We ran optB86b-vdW on r²SCAN geometries on Co impurity in RuAl (ruthenium monoaluminide) (Pm-3m) (rich limits set by the pure elements or spontaneous vacancies, ignoring other compounds) (remark: the same calculation in r2SCAN missed its lab check; this route is in doubt) and found that its activation energy for Ru-vacancy-mediated diffusion at equilibrium under Ru-rich conditions, referenced to the most stable site is 3.85 eV, its activation energy for Al-vacancy-mediated diffusion at equilibrium under Ru-rich conditions, referenced to the most stable site is 6.03 eV, its activation energy for Ru-vacancy-mediated diffusion at equilibrium under Al-rich conditions, referenced to the most stable site is 2.59 eV and its activation energy for Al-vacancy-mediated diffusion at equilibrium under Al-rich conditions, referenced to the most stable site is 9.80 eV.